Calculated properties

At the DFT (PBE) level, Ta₂CrSi₆ [C222, No. 21] shows a volume of 13.9 Å^3/atom.